Calculated properties

Compound	System	Method	Remark	q_Bader of the reacting N atom at the transition state [e]	q_Bader of the reacting Mo atom at the transition state [e]	q_Bader of the reacting C atom at the transition state [e]
amorphous Si3N4 with 4.3 NH2 and 4.3 NH per nm²	reaction Mo(CO)6 → Mo(CO)5* + CO at a full inhibitor layer of HCOOH (bound by HCOOH + NH2* → CHO2* + NH3; 4.3 per nm²), 1.16 nm² cell	r²SCAN+rVV10	an unconfirmed saddle; one patch of a glass that a learned potential made; the slab has a lower form	-1.97	1.43	1.13